First-principles data

[SevenNet-l3i5 (machine-learned potential)] K2RbLaI6 (#146): formation energy from the elements = -1.64 eV per atom
[r²SCAN] Pt3Ni2Cu (#123) (remark: doubtful): formation energy from the elements = -0.14 eV per atom
[GGA-PBEsol] Au2SnSSe2 (#36): formation energy from the elements = -0.09 eV per atom
[LDA] RbZnBi (#187): formation energy from the elements = -0.28 eV per atom